Computed values

Task: estimate the DFT (PBEsol) result for the Sc-Ti-Mn compound ScTiMn₄ (#216) (-1% biaxial strain in the (111) plane).
Answer: unit cell dimension a 6.731 Å, mass per unit volume 6.810 g/cm³, nearest-neighbor distance averaged over all atoms 2.500 Å, shortest bond length from Ti to its first coordination sphere 2.773 Å, maximum first-shell Ti–neighbour separation r_max 2.949 Å and relative change in the (111) interplanar spacing 1.297 %

Q: What does DFT (PBEsol) give for palmierite-type Ba₃Nb₂O₈ (-3% biaxial strain in the (10-10) plane, other dimensions held)?
A: The computed band-gap energy is 4.6 eV.

Task: estimate the hybrid DFT (HSE06) result for Cd2HgZnS4 (R3m) (+1% uniaxial strain along [1-100]).
Answer: average transverse strain -0.338 %

Q: What does DFT (LDA) give for rock-salt NbC (#225) (+1% biaxial strain in the (110) plane)?
A: The density of states N(E) averaged over approximately E_F ± 0.2 eV is 0.369 states/eV per atom, the ⟨v_F⟩ is 7.940 10⁵ m/s, the direction-averaged Drude plasma frequency is 7.375 eV, the ρ × λ (directional average) is 7.293 10⁻¹⁶ Ω m², the E(ε) − E(0) is 4.354 meV/atom and the average of the two in-plane principal stresses (tension taken as positive) is 6.282 GPa.